Simulation summary

Task: estimate the DFT (r2SCAN) result for La5B3O13 in P63/m.
Answer: electrons per atom (filled shells, La 5d) 1.1, band centre from the Fermi level (filled shells, La 5d) -2.31 eV, electrons per atom (filled shells, La 4f) 0.2, band centre from the Fermi level (filled shells, La 4f) -1.39 eV, electrons per atom (filled shells, B 2p) 0.9 and band centre from the Fermi level (filled shells, B 2p) -4.27 eV

Q: What does DFT (r2SCAN) give for La3Cu4Sb4O2 in I4/mmm?
A: The electrons per atom (filled shells, La 5d) is 1.7, the band centre from the Fermi level (filled shells, La 5d) is -3.43 eV, the electrons per atom (filled shells, La 4f) is 0.2, the band centre from the Fermi level (filled shells, La 4f) is -2.55 eV, the electrons per atom (filled shells, Cu 3d) is 9.8 and the band centre from the Fermi level (filled shells, Cu 3d) is -3.22 eV.